First-principles data

Formula	Symmetry	Case	Method	Remark	E_surf [J/m2]
CoNi5	P4/mmm, no. 123	(110)-oriented surface, thickness t = 3.5 Å	r²SCAN	doubtful: it includes the strain energy of another functional's geometry	2.49
YbSn3	Pm-3m	(111) surface, 5.3 Å film	r²SCAN	-	0.56
Pd4Au5	I4/mmm, no. 139	(100)-oriented surface, thickness t = 4.3 Å	EAM (force field)	-	1.45
MnFe2Ni	R-3m	(11-20) surface, 3.6 Å film	MEAM (force field)	-	2.04
Ag2GeSiS4	Pmn21, no. 31	(110)-oriented surface, thickness t = 10.3 Å	PBEsol	-	0.18
disilicon carbide	I-4m2, no. 119	(100)-oriented surface, thickness t = 8.1 Å	LDA	doubtful: it includes the strain energy of another functional's geometry	1.82
Sc2ZrZn	P4/mmm, no. 123	(110)-oriented surface, thickness t = 4.5 Å	optB88-vdW	doubtful: it includes the strain energy of another functional's geometry	1.30
BaCa2Br6	P-31m, no. 162	(11-20)-oriented surface, thickness t = 11.0 Å	vdW-DF2	doubtful: it includes the strain energy of another functional's geometry	0.32
SrZn2InGa	I4mm	(100) surface, 4.4 Å film	PBEsol	-	0.88
SrCaCr2O8	I-4m2	(100) surface, 3.7 Å film	SG4	doubtful: it includes the strain energy of another functional's geometry	0.27
Sr6Pt2Pd	P-31m, no. 162	(11-20)-oriented surface, thickness t = 11.0 Å	MACE-MPA-0 (machine-learned potential)	-	0.44
TiW3	Fm-3m	(110) surface, 6.7 Å film	mBEEF	doubtful: it includes the strain energy of another functional's geometry	3.07
SrCaAg	C2/m, no. 12	(010)-oriented surface, thickness t = 8.7 Å	r²SCAN	-	0.57
SrCuZn3	Cmcm, no. 63	(100)-oriented surface, thickness t = 6.0 Å	HSE06	doubtful: it includes the strain energy of another functional's geometry	0.75
CaMg2PBi	P3m1, no. 156	(11-20)-oriented surface, thickness t = 4.5 Å	HSE06	-	0.57
Co4Ni	C2/m, no. 12	(100)-oriented surface, thickness t = 10.6 Å	MS0	doubtful: it includes the strain energy of another functional's geometry	2.70